formula	case	theory	remark	energy of the oxidized interface relative to the stoichiometric one (uncorrected, referenced to O2 at 0 K) [eV per O added]
MFM capacitor at 0 V (ferroelectric: Pca21 Hf0.5Zr0.5O2 (001), both electrodes: Si-terminated CoSi2 (001))	8 cation planes thick, ordered alloy, fluorite-type CoSi2 strained to fit the film, abrupt single-domain model, polarization counted from cubic fluorite, with 1/2 O added for each outermost cation at its top interface, polarized toward the top interface	LDA on r2SCAN+rVV10 geometries	not checked against measurements; the electrode is strained by up to 5.1%; includes any change in the interface's reconstruction	-4.22
shorted metal-ferroelectric-metal structure of Pca2_1 ZrO2(001) with Mo(110) as top and bottom electrodes	8 cation planes thick, bcc Mo strained to fit the film, abrupt single-domain model, polarization counted from cubic fluorite, with 1/2 O added for each outermost cation at its top interface, polarized toward the top interface	LDA on r2SCAN+rVV10 geometries	not checked against measurements; includes any change in the interface's reconstruction	-4.62